First-principles data

Q: What does r2SCAN+U+rVV10 give for TlCaTiCl6 in C2/c?
A: The volume is 29.2 Å^3/atom.